Computed values

Crystal & Symmetry & Method & Remark & Formation energy [eV per atom] \\
\hline
titanium aluminum antimonide (Ti6AlSb2) & P-62m & GGA-PBEsol & - & -0.44 \\
SrCdOSe & P6_3mc & GGA-PBEsol & - & -1.68 \\
silver nickel phosphide (AgNiP) & P4/nmm & OFR2 & - & -0.14 \\
ordered CaPd2Si0.5Ge0.5P & Amm2 & r²SCAN & - & -0.88 \\
ordered Mg0.5Hg0.5S & P3m1 & PET-OMAD-S (machine-learned potential) & - & -0.80 \\
Ni7Al & I4/mmm & BLYP & doubtful: it includes the strain energy of another functional's geometry & -0.17 \\
Ti3V3C2N4 & P3m1 & r2SCAN+SOC & doubtful: it includes the strain energy of another functional's geometry & -1.33 \\
Y2AsTe & R-3m & optB88-vdW & - & -1.59 \\
ZnCd2O3 & Cc & DFT-LDA & - & -1.41 \\
SrCa2PbSe4 & P2/m & r2SCAN-L & - & -1.83 \\
ZrNi2Ag3 & P6/mmm & DFT-LDA & - & 0.15 \\
Mg-Zr-Ag compound MgZrAg & P6_3/mmc & TM & - & -0.04 \\
francium cesium silver fluoride (Fr2CsAgF6) & Fm-3m & HSE & - & -1.96 \\
lithium aluminum iridium oxide (Li2AlIrO4) & P2/m & RPA@r2SCAN & - & -2.09 \\
nickel zinc fluoride (NiZnF4) & I-4 & GGA-PBEsol & - & -1.71 \\
Ag2CdGeSeTe3 & Cm & r²SCAN & - & -0.24 \\